* VWSi4 (P4/mmm), (101) facet, 8.8 Å thick: vdW-DF3-opt1 electronic density of states near the Fermi level (within about 0.2 eV) 0.616 states/eV per atom
* Sc2FeSi2 (C2/m), (010) facet, 5.9 Å thick: PBEsol electronic density of states near the Fermi level (within about 0.2 eV) 0.831 states/eV per atom, spin polarisation near the Fermi level 2.95 %, largest local spin magnetic moment μ_spin 1.179 μ_B
* Mg5In (R32): WC electronic density of states near the Fermi level (within about 0.2 eV) 0.423 states/eV per atom
* YAgAl4Ge2 (R-3m), (11-20) facet, 10.5 Å thick: PBEsol electronic density of states near the Fermi level (within about 0.2 eV) 0.391 states/eV per atom